Simulation summary

When a Ga atom (with a share of the trapped electrons; neighbours O at 1.86, 1.88 and 1.98 Å; nearest metal Ga at 2.38 Å; 1.7 Å from the defect) at an O vacancy holding one H (charge -1; as H on metal; the missing O was bonded to 2 Ga and 2 Zn; nearest metals Ga at 1.4 Å, Ga at 1.7 Å, Ga at 2.1 Å, Ga at 3.0 Å and Ga at 3.6 Å) in amorphous Ga-Zn oxide (Ga:Zn = 5:1) is calculated with DFT-r2SCAN (remark: not checked against measurements; a learned potential made the glass; metals trap two of the electrons, and in HSE06 such forms are almost never as stable as charge +1; without the cell's charged background, about 0.2 eV higher per unit of positive charge; with the core hole its sign may differ), the initial-state ΔBE(Ga 1s) vs. the Ga mean in the defect-free film is -0.10 eV and the initial-state Ga 1s core-level binding energy shift relative to the same atom in the defect-free structure is -0.40 eV. When a Ga atom (bonded to 5 O; 3.06 Å from the defect) at an O vacancy holding one H (charge -1; as H on metal; the missing O was bonded to 1 In, 1 Ga and 2 Zn; nearest metals Zn at 1.6 Å, Zn at 1.9 Å, Ga at 2.2 Å, In at 2.6 Å and Ga at 3.0 Å) in non-crystalline InGaZnO4 formed by cooling at 3 kelvin per picosecond is calculated with DFT-r2SCAN (remark: not checked against measurements; a learned potential made the glass; metals trap two of the electrons, and in HSE06 such forms are almost never as stable as charge +1; without the cell's charged background, about 0.2 eV higher per unit of positive charge; with the core hole its sign may differ), the initial-state ΔBE(Ga 1s) vs. the Ga mean in the defect-free film is -0.12 eV and the initial-state Ga 1s core-level binding energy shift relative to the same atom in the defect-free structure is -0.15 eV. When a Ga atom (bonded to 5 O; 3.91 Å from the defect) at an O vacancy (charge 0; the missing O was bonded to 2 Ga; nearest metals Ga at 1.3 Å, Ga at 1.6 Å, Ga at 3.0 Å, Ga at 3.5 Å and Ga at 3.7 Å) in Ga2O3 (amorphous) is calculated with DFT-r2SCAN (remark: not checked against measurements; a learned potential made the glass; includes a lasting rearrangement of the glass; with the core hole its sign may differ), the initial-state ΔBE(Ga 1s) vs. the Ga mean in the defect-free film is -0.65 eV and the initial-state Ga 1s core-level binding energy shift relative to the same atom in the defect-free structure is -0.19 eV. We ran DFT-r2SCAN on a Ga atom (bonded to 4 O; 3.51 Å from the defect) at an O vacancy holding two H (charge +2; as one H on metal and a hydroxyl; the missing O was bonded to 1 In and 2 Ga; nearest metals In at 1.8 Å, Ga at 1.8 Å, Ga at 2.7 Å, Ga at 2.9 Å and Ga at 3.5 Å) in In-Ga-O in the amorphous phase (In:Ga at. ratio 3:1) (remark: not checked against measurements; a learned potential made the glass; without the cell's charged background, about 0.2 eV higher per unit of positive charge; with the core hole its sign may differ) and found that its initial-state ΔBE(Ga 1s) vs. the Ga mean in the defect-free film is 0.19 eV and its initial-state Ga 1s core-level binding energy shift relative to the same atom in the defect-free structure is 0.11 eV. When a Ga atom (with a share of the trapped electrons; neighbours O at 1.83, 1.92 and 2.01 Å; nearest metal Ga at 2.55 Å; 2.94 Å from the defect) at interstitial H (charge -1; as a hydroxyl; nearest metals Ga at 2.5 Å, Ga at 2.6 Å, Ga at 2.9 Å, Ga at 3.0 Å and Zn at 3.2 Å) in amorphous 1:2:1 indium-gallium-zinc oxide is calculated with DFT-r2SCAN (remark: not checked against measurements; a learned potential made the glass; metals trap two of the electrons, and in HSE06 such forms are almost never as stable as charge +1; without the cell's charged background, about 0.2 eV higher per unit of positive charge; with the core hole its sign may differ), the initial-state ΔBE(Ga 1s) vs. the Ga mean in the defect-free film is 0.00 eV and the initial-state Ga 1s core-level binding energy shift relative to the same atom in the defect-free structure is -0.16 eV. When a Ga atom (bonded to 4 O; 3.74 Å from the defect) at an O vacancy holding one H (charge -1; as H on metal; the missing O was bonded to 1 In and 2 Ga; nearest metals Ga at 1.4 Å, In at 1.9 Å, Ga at 2.1 Å, In at 3.4 Å and Ga at 3.5 Å) in amorphous 1:4:1 indium-gallium-zinc oxide is calculated with DFT-r2SCAN (remark: not checked against measurements; a learned potential made the glass; metals trap two of the electrons, and in HSE06 such forms are almost never as stable as charge +1; without the cell's charged background, about 0.2 eV higher per unit of positive charge; with the core hole its sign may differ), the initial-state ΔBE(Ga 1s) vs. the Ga mean in the defect-free film is -0.03 eV and the initial-state Ga 1s core-level binding energy shift relative to the same atom in the defect-free structure is -0.18 eV. We ran DFT-r2SCAN on a Ga atom (neighbours O at 1.81, 1.83, 1.85 and 1.88 Å; nearest metal In at 3.20 Å; 3.94 Å from the defect) at an O vacancy (charge +2; the missing O was bonded to 3 In and 1 Ga; nearest metals Ga at 2.1 Å, In at 2.4 Å, In at 2.6 Å, Ga at 3.2 Å and In at 3.3 Å) in amorphous In-Ga oxide (In:Ga = 2:1) (remark: not checked against measurements; a learned potential made the glass; without the cell's charged background, about 0.2 eV higher per unit of positive charge; with the core hole its sign may differ) and found that its initial-state ΔBE(Ga 1s) vs. the Ga mean in the defect-free film is -0.19 eV and its initial-state Ga 1s core-level binding energy shift relative to the same atom in the defect-free structure is -0.43 eV. When a Ga atom (bonded to 4 O; 3.99 Å from the defect) at an O vacancy holding one H (charge +1; as H on metal; the missing O was bonded to 3 In and 1 Zn; nearest metals In at 1.9 Å, In at 2.2 Å, In at 2.3 Å, Ga at 3.5 Å and Zn at 3.5 Å) in amorphous In-Ga-Zn oxide (In:Ga:Zn = 2:1:1) is calculated with DFT-r2SCAN (remark: not checked against measurements; a learned potential made the glass; includes a lasting rearrangement of the glass; without the cell's charged background, about 0.2 eV higher per unit of positive charge; with the core hole its sign may differ), the initial-state ΔBE(Ga 1s) vs. the Ga mean in the defect-free film is -0.13 eV and the initial-state Ga 1s core-level binding energy shift relative to the same atom in the defect-free structure is -0.18 eV. When a Ga atom (bonded to 4 O; 3.74 Å from the defect) (the higher in shift of 2 such) at an O vacancy (charge 0; the missing O was bonded to 3 Ga; nearest metals Ga at 1.4 Å, Ga at 1.7 Å, Ga at 2.1 Å, Ga at 3.5 Å and Ga at 3.5 Å) in amorphous In-Ga-Zn oxide (In:Ga:Zn = 1:3:2) is calculated with DFT-r2SCAN (remark: not checked against measurements; a learned potential made the glass; with the core hole its sign may differ), the initial-state ΔBE(Ga 1s) vs. the Ga mean in the defect-free film is 0.45 eV and the initial-state Ga 1s core-level binding energy shift relative to the same atom in the defect-free structure is 0.46 eV. We ran DFT-r2SCAN on a Ga atom (bonded to 4 O; 3.03 Å from the defect) at an O vacancy (charge +2; the missing O was bonded to 4 Zn; nearest metals Zn at 2.1 Å, Zn at 2.4 Å, Zn at 2.5 Å, Zn at 2.9 Å and Ga at 3.0 Å) in Ga-Zn-O in the amorphous phase (Ga:Zn at. ratio 1:2) (remark: not checked against measurements; a learned potential made the glass; includes a lasting rearrangement of the glass; without the cell's charged background, about 0.2 eV higher per unit of positive charge; with the core hole its sign may differ) and found that its initial-state ΔBE(Ga 1s) vs. the Ga mean in the defect-free film is -0.24 eV and its initial-state Ga 1s core-level binding energy shift relative to the same atom in the defect-free structure is 0.11 eV. We ran DFT-r2SCAN on a Ga atom (bonded to 4 O; 3.67 Å from the defect) at interstitial H (charge -1; as a hydroxyl; nearest metals Ga at 2.4 Å, In at 2.6 Å, Zn at 2.7 Å, In at 2.7 Å and In at 2.9 Å) in amorphous 3:1:2 indium-gallium-zinc oxide (remark: not checked against measurements; a learned potential made the glass; metals trap two of the electrons, and in HSE06 such forms are almost never as stable as charge +1; includes a lasting rearrangement of the glass; without the cell's charged background, about 0.2 eV higher per unit of positive charge; with the core hole its sign may differ) and found that its initial-state ΔBE(Ga 1s) vs. the Ga mean in the defect-free film is 0.15 eV and its initial-state Ga 1s core-level binding energy shift relative to the same atom in the defect-free structure is 0.04 eV. When a Ga atom (neighbours O at 1.82, 1.83 and 1.91 Å; H at 1.60 Å; nearest metal Zn at 2.97 Å; 1.6 Å from the defect) at interstitial H (charge -1; as H on metal; nearest metals Ga at 1.6 Å, Zn at 2.0 Å, Zn at 2.1 Å, Zn at 3.2 Å and Zn at 3.3 Å) in amorphous In-Ga-Zn oxide (In:Ga:Zn = 1:3:6) is calculated with DFT-r2SCAN (remark: not checked against measurements; a learned potential made the glass; usually not the lowest form at this charge; without the cell's charged background, about 0.2 eV higher per unit of positive charge; with the core hole its sign may differ), the initial-state ΔBE(Ga 1s) vs. the Ga mean in the defect-free film is 0.06 eV and the initial-state Ga 1s core-level binding energy shift relative to the same atom in the defect-free structure is -0.40 eV. We ran DFT-r2SCAN on a Ga atom (bonded to 4 O; 3.84 Å from the defect) at an O vacancy holding one H (charge +1; as H on metal; the missing O was bonded to 3 In and 1 Zn; nearest metals In at 2.0 Å, In at 2.2 Å, Zn at 2.3 Å, In at 2.4 Å and Zn at 3.2 Å) in amorphous 4:1:1 indium-gallium-zinc oxide (remark: not checked against measurements; a learned potential made the glass; without the cell's charged background, about 0.2 eV higher per unit of positive charge; with the core hole its sign may differ) and found that its initial-state ΔBE(Ga 1s) vs. the Ga mean in the defect-free film is 0.28 eV and its initial-state Ga 1s core-level binding energy shift relative to the same atom in the defect-free structure is 0.06 eV. We ran DFT-r2SCAN on a Ga atom (neighbours O at 1.81, 1.82 and 1.86 Å; H at 1.58 Å; nearest metal Ga at 2.88 Å; 1.58 Å from the defect) at an O vacancy holding one H (charge -1; as H on metal; the missing O was bonded to 3 In and 1 Ga; nearest metals In at 2.0 Å, Ga at 2.1 Å, In at 2.2 Å, In at 2.4 Å and Ga at 3.2 Å) in In-Ga-O in the amorphous phase (In:Ga at. ratio 1:1) (remark: not checked against measurements; a learned potential made the glass; it may ionize in a larger cell; metals trap two of the electrons, and in HSE06 such forms are almost never as stable as charge +1; without the cell's charged background, about 0.2 eV higher per unit of positive charge; with the core hole its sign may differ) and found that its initial-state ΔBE(Ga 1s) vs. the Ga mean in the defect-free film is 0.16 eV and its initial-state Ga 1s core-level binding energy shift relative to the same atom in the defect-free structure is -0.12 eV. We ran DFT-r2SCAN on a Ga atom (bonded to 4 O; 3.71 Å from the defect) at interstitial H (charge -1; as a hydroxyl; nearest metals Zn at 2.3 Å, Ga at 2.5 Å, Ga at 2.5 Å, Zn at 2.6 Å and Zn at 2.8 Å) in amorphous 2:1:2 indium-gallium-zinc oxide (remark: not checked against measurements; a learned potential made the glass; metals trap two of the electrons, and in HSE06 such forms are almost never as stable as charge +1; without the cell's charged background, about 0.2 eV higher per unit of positive charge; with the core hole its sign may differ) and found that its initial-state ΔBE(Ga 1s) vs. the Ga mean in the defect-free film is 0.12 eV and its initial-state Ga 1s core-level binding energy shift relative to the same atom in the defect-free structure is -0.18 eV. When a Ga atom (bonded to 4 O; 3.56 Å from the defect) at an O vacancy holding two H (charge +2; as one H on metal and a hydroxyl; the missing O was bonded to 1 In, 1 Ga and 2 Zn; nearest metals In at 2.0 Å, Zn at 2.2 Å, Zn at 2.4 Å, Ga at 2.6 Å and Zn at 3.5 Å) in amorphous In-Ga-Zn oxide (In:Ga:Zn = 1:1:2) is calculated with DFT-r2SCAN (remark: not checked against measurements; a learned potential made the glass; includes a lasting rearrangement of the glass; without the cell's charged background, about 0.2 eV higher per unit of positive charge; with the core hole its sign may differ), the initial-state ΔBE(Ga 1s) vs. the Ga mean in the defect-free film is 0.49 eV and the initial-state Ga 1s core-level binding energy shift relative to the same atom in the defect-free structure is -0.08 eV. We ran DFT-r2SCAN on a Ga atom (bonded to 5 O; 3.76 Å from the defect) at interstitial H (charge -1; as H on metal; nearest metals Ga at 1.5 Å, Ga at 2.5 Å, In at 2.6 Å, In at 3.0 Å and In at 3.1 Å) in amorphous 2:2:1 indium-gallium-zinc oxide (remark: not checked against measurements; a learned potential made the glass; usually not the lowest form at this charge; includes a lasting rearrangement of the glass; without the cell's charged background, about 0.2 eV higher per unit of positive charge; with the core hole its sign may differ) and found that its initial-state ΔBE(Ga 1s) vs. the Ga mean in the defect-free film is -0.36 eV and its initial-state Ga 1s core-level binding energy shift relative to the same atom in the defect-free structure is -0.06 eV. When a Ga atom (bonded to 4 O; 3.65 Å from the defect) at an O vacancy (charge 0; the missing O was bonded to 3 In; nearest metals In at 1.5 Å, In at 2.1 Å, In at 2.5 Å, Zn at 2.8 Å and Zn at 3.3 Å) in amorphous 4:2:3 indium-gallium-zinc oxide is calculated with DFT-r2SCAN (remark: not checked against measurements; a learned potential made the glass; with the core hole its sign may differ), the initial-state ΔBE(Ga 1s) vs. the Ga mean in the defect-free film is 0.18 eV and the initial-state Ga 1s core-level binding energy shift relative to the same atom in the defect-free structure is 0.07 eV. We ran DFT-r2SCAN on a Ga atom (bonded to 5 O; to 6 O without the defect; 2.40 Å from the defect) at an O vacancy holding one H (charge -1; as H on metal; the missing O was bonded to 1 In and 3 Ga; nearest metals In at 2.0 Å, Ga at 2.1 Å, Ga at 2.2 Å, Ga at 2.4 Å and Ga at 3.2 Å) in amorphous In-Ga oxide (In:Ga = 1:2) (remark: not checked against measurements; a learned potential made the glass; metals trap two of the electrons, and in HSE06 such forms are almost never as stable as charge +1; without the cell's charged background, about 0.2 eV higher per unit of positive charge; with the core hole its sign may differ) and found that its initial-state ΔBE(Ga 1s) vs. the Ga mean in the defect-free film is 0.17 eV and its initial-state Ga 1s core-level binding energy shift relative to the same atom in the defect-free structure is 0.11 eV.